- Ca2YSbO6 (R3), 121Sb Mössbauer spectrum: DFT-r2SCAN isomer shift against InSb (Sb) 8.29 mm/s, quadrupole coupling (Sb) -0.31 mm/s, field gradient Vzz (Sb) 0.71 ×10²¹ V/m², field gradient's asymmetry (Sb) 0.00
- Ag2SbTe2 (P-1), 121Sb nuclear gamma resonance (NGR) spectrum: r2SCAN+rVV10 isomer shift against InSb (Sb) -3.86 mm/s, quadrupole coupling (Sb) 10.32 mm/s, field gradient Vzz (Sb) -23.5 ×10²¹ V/m², field gradient's asymmetry (Sb) 0.50
- FrPtSb (P2_1/c), 121Sb nuclear gamma resonance (NGR) spectrum: r2SCAN+rVV10 isomer shift against InSb (Sb) 0.47 mm/s, quadrupole coupling (Sb) 6.57 mm/s, field gradient Vzz (Sb) -15.0 ×10²¹ V/m², field gradient's asymmetry (Sb) 0.40
- Pt2SbTe3 (P-3m1), 121Sb nuclear gamma resonance (NGR) spectrum: r2SCAN+rVV10 isomer shift against InSb (Sb) -1.92 mm/s, quadrupole coupling (Sb) -5.33 mm/s, field gradient Vzz (Sb) 12.2 ×10²¹ V/m², field gradient's asymmetry (Sb) 0.00
- Rb3NpSb2Te6 (C2/m), 121Sb nuclear gamma resonance (NGR) spectrum: r2SCAN+rVV10 isomer shift against InSb (Sb) -7.24 mm/s, quadrupole coupling (Sb) 1.01 mm/s, field gradient Vzz (Sb) -2.30 ×10²¹ V/m², field gradient's asymmetry (Sb) 0.01
- La3SbAs (Pnma), 121Sb nuclear gamma resonance (NGR) spectrum: r2SCAN+rVV10 isomer shift against InSb (Sb) 1.33 mm/s, quadrupole coupling (Sb) -1.93 mm/s, field gradient Vzz (Sb) 4.40 ×10²¹ V/m², field gradient's asymmetry (Sb) 0.49
- CaZrSb (P4/nmm), 121Sb Mössbauer spectrum: r2SCAN+rVV10 isomer shift against InSb (Sb) 1.98 mm/s, quadrupole coupling (Sb) -0.35 mm/s, field gradient Vzz (Sb) 0.79 ×10²¹ V/m², field gradient's asymmetry (Sb) 0.00
- FePd9Sb2 (P4/mmm), 121Sb nuclear gamma resonance (NGR) spectrum: DFT-r2SCAN isomer shift against InSb (Sb) 0.61 mm/s, quadrupole coupling (Sb) -0.29 mm/s, field gradient Vzz (Sb) 0.66 ×10²¹ V/m², field gradient's asymmetry (Sb) 0.00
- Ti4SbAsN2 (P-6m2), 121Sb nuclear gamma resonance (NGR) spectrum: DFT-r2SCAN isomer shift against InSb (Sb) 0.26 mm/s, quadrupole coupling (Sb) 8.99 mm/s, field gradient Vzz (Sb) -20.5 ×10²¹ V/m², field gradient's asymmetry (Sb) 0.00
- Ni2Sn2Sb (P2_1/m), 121Sb nuclear gamma resonance (NGR) spectrum: DFT-r2SCAN isomer shift against InSb (Sb) -0.70 mm/s, quadrupole coupling (Sb) 3.44 mm/s, field gradient Vzz (Sb) -7.84 ×10²¹ V/m², field gradient's asymmetry (Sb) 0.39
- Ba2PmSbO6 (Fm-3m), 121Sb nuclear gamma resonance (NGR) spectrum: DFT-r2SCAN isomer shift against InSb (Sb) 8.33 mm/s, quadrupole coupling (Sb) 0.00 mm/s
- Ni6SbAs (P4/mmm), 121Sb Mössbauer spectrum: DFT-r2SCAN isomer shift against InSb (Sb) 2.91 mm/s, quadrupole coupling (Sb) -0.46 mm/s, field gradient Vzz (Sb) 1.06 ×10²¹ V/m², field gradient's asymmetry (Sb) 0.00